Calculated properties

- La4YTe7 (space group No. 8): r²SCAN+rVV10 d_NN(Y–Te) 3.03 Å, d_NN(La–Te) 3.13 Å
- TiV2Al3 (space group No. 65): DFT (r2SCAN) minimum V–V interatomic distance 2.65 Å, d_NN(V–Al) 2.71 Å, minimum Al–Al interatomic distance 2.77 Å, d_NN(Ti–Al) 2.77 Å
- B6O (space group No. 63): DFT (r2SCAN) d_NN(B–O) 1.49 Å, minimum B–B interatomic distance 1.69 Å
- CePaSe4 (space group P4/mmm): r²SCAN+rVV10 d_NN(Pa–Se) 2.92 Å, d_NN(Ce–Se) 3.02 Å
- K6ZnF12 (space group No. 148): DFT (r2SCAN) d_NN(Zn–F) 1.96 Å, minimum F–F interatomic distance 1.97 Å, d_NN(K–F) 2.60 Å
- Heusler Rh2MnSi: DFT (r2SCAN) d_NN(Rh–Mn) 2.58 Å, d_NN(Rh–Si) 2.58 Å
- C18H18CoN4O6 (space group No. 2): r²SCAN+rVV10 d_NN(H–O) 0.97 Å, d_NN(N–H) 1.02 Å, d_NN(H–C) 1.08 Å, d_NN(C–O) 1.26 Å, d_NN(N–C) 1.32 Å, d_NN(Co–O) 2.07 Å
- Li2PaNpN4 (space group No. 119): DFT (r2SCAN) d_NN(Li–N) 2.21 Å, d_NN(Np–N) 2.21 Å, d_NN(Pa–N) 2.23 Å